| compound | space group | functional | remark | me* [m_0] |
|---|---|---|---|---|
| AlPN2 | R3m | LDA | doubtful | 0.44 |